When La2SnPbO2 (P4mm) is calculated with TM, the energy of mixing ΔE_mix (reference states: LaSnO and LaPbO, both in space group P4/nmm) is 3.172 meV per atom.